DFT results

crystal  symmetry  system  theory  remark  result
hafnium silicate (HfSiO$_4$)  F$\bar{4}$3m  (001)-plane biaxial strain: -2.25%, cell clamped out of plane  GW (G₀W₀@PBE)  -  computed smallest valence-to-conduction band gap at the same k-point 7.014 eV
Fe$_2$CoNi intermetallic  P4/mmm  (001) plane strained biaxially by -0.5%  PBEsol  -  net magnetic moment μ 2.0 Bohr magnetons per atom
lanthanum niobate (LaNbO$_4$)  P$\bar{4}$m2  -  SCAN  doubtful: it includes the strain energy of another functional's geometry  ΔH$_f$ -3.2 eV per atom
Pd2GeSi  Pmc21  -  SevenNet-0 (machine-learned potential)  without LO-TO splitting  top zone-centre optical mode 304 cm^-1